First-principles data

With r2SCAN+rVV10, we obtain for Cs4SbBr [C2/c] a Br quadrupolar coupling magnitude of 54.6 MHz and a highest Br NQR frequency of 27.3 MHz.

With r²SCAN, we obtain for AlNi$_5$Mn$_2$ [Fmmm, #69] an Al quadrupolar coupling magnitude of 0.950 MHz and a highest Al NQR frequency of 0.285 MHz.

Calculations on InSb$_3$F$_{18}$ [P-3c1, #165] with r2SCAN+rVV10 yield a Sb quadrupolar coupling magnitude of 134 MHz and a highest Sb NQR frequency of 36.8 MHz.

Calculations on AlZn$_6$Mn [P4/mmm, #123] with r²SCAN yield an Al quadrupolar coupling magnitude of 1.83 MHz and a highest Al NQR frequency of 0.515 MHz.

Calculations on Sc2CrTeO8 [Cmmm] with r²SCAN yield a Cr quadrupolar coupling magnitude of 45.2 MHz, a highest Cr NQR frequency of 22.6 MHz, a V$_{zz}$ at the Te nucleus of 6.21 ×10²¹ V/m² and a η$_Q$(Te) of 0.54.

Calculations on ZrRu2RhB [P4/mmm] with r²SCAN yield a Ru quadrupolar coupling magnitude of 74.9 MHz, a highest Ru NQR frequency of 20.3 MHz, a V$_{zz}$ at the Rh nucleus of -3.10 ×10²¹ V/m², a η$_Q$(Rh) of 0.00, a V$_{zz}$ at the B nucleus of 0.13 ×10²¹ V/m² and a η$_Q$(B) of 0.00.

Calculations on CaOHI [C2/m, #12] with r2SCAN+rVV10 yield an O quadrupolar coupling magnitude of 7.59 MHz, a highest O NQR frequency of 2.28 MHz, a V$_{zz}$ at the H nucleus of 4.34 ×10²¹ V/m², a η$_Q$(H) of 0.01, a H quadrupolar coupling magnitude of 0.300 MHz and a highest H NQR frequency of 0.226 MHz.

With r2SCAN+rVV10, we obtain for UIn$_2$Cl$_4$F$_2$ [C2/m, #12] a Cl quadrupolar coupling magnitude of 8.86 MHz, a highest Cl NQR frequency of 4.78 MHz, a V$_{zz}$ at the F nucleus of 3.61 ×10²¹ V/m² and a η$_Q$(F) of 0.22.

With r2SCAN+rVV10, we obtain for EuCsAt$_3$ [Cmcm, #63] a Eu quadrupolar coupling magnitude of 38.0 MHz and a highest Eu NQR frequency of 11.2 MHz.

Calculations on CrGdB$_4$ [Pbam, #55] with r²SCAN yield a Cr quadrupolar coupling magnitude of 9.06 MHz and a highest Cr NQR frequency of 4.68 MHz.

With r²SCAN, we obtain for PdCoLa$_2$ [Amm2, #38] a Co quadrupolar coupling magnitude of 44.8 MHz and a highest Co NQR frequency of 9.57 MHz.

With r²SCAN, we obtain for Ni2Pd2Zn3 [R-3m] a Pd quadrupolar coupling magnitude of 32.8 MHz and a highest Pd NQR frequency of 9.84 MHz.

With r²SCAN, we obtain for InRuLa$_2$ [Cmcm, #63] a Ru quadrupolar coupling magnitude of 169 MHz, a highest Ru NQR frequency of 50.6 MHz, a V$_{zz}$ at the In nucleus of -16.2 ×10²¹ V/m², a η$_Q$(In) of 0.12, an In quadrupolar coupling magnitude of 303 MHz and a highest In NQR frequency of 50.5 MHz.

Calculations on BaSr2CaSe4 [P2/m] with r2SCAN+rVV10 yield a Ca quadrupolar coupling magnitude of 0.263 MHz and a highest Ca NQR frequency of 0.056 MHz.

Calculations on BiGaPd$_2$Ti$_2$ [I-42d, #122] with r²SCAN yield a Ga quadrupolar coupling magnitude of 5.67 MHz, a highest Ga NQR frequency of 2.83 MHz, a V$_{zz}$ at the Bi nucleus of 3.97 ×10²¹ V/m², a η$_Q$(Bi) of 0.00, a Bi quadrupolar coupling magnitude of 40.5 MHz and a highest Bi NQR frequency of 6.75 MHz.

With r2SCAN+rVV10, we obtain for BiSr$_2$Cs$_2$As [P4mm, #99] a Bi quadrupolar coupling magnitude of 139 MHz, a highest Bi NQR frequency of 23.2 MHz, a V$_{zz}$ at the As nucleus of 1.85 ×10²¹ V/m², a η$_Q$(As) of 0.00, an As quadrupolar coupling magnitude of 13.9 MHz and a highest As NQR frequency of 6.97 MHz.